Calculated properties

ordered Si₀.₅Sn₀.₅ in R3̄m, (112̄0) biaxial strain, ε_∥ = +2%, ε_⊥ = 0 by GFN1-xTB (tight binding) -> lowest optical phonon at the zone centre (negative if imaginary) 45.10 cm⁻¹
TaVC₂ in P4/mmm by DFT-PBE -> lowest optical phonon at the zone centre (negative if imaginary) 197.4 cm⁻¹
Sr2LaNbO6 in P4/mmm by MACE-MPA-0 (machine-learned potential) -> lowest optical phonon at the zone centre (negative if imaginary) -299.5 cm⁻¹
ordered W₀.₅Mo₀.₅S₀.₇₅Se₁.₂₅ in P3m1, under 2 GPa by PBE+D3(BJ) -> lowest optical phonon at the zone centre (negative if imaginary) 23.14 cm⁻¹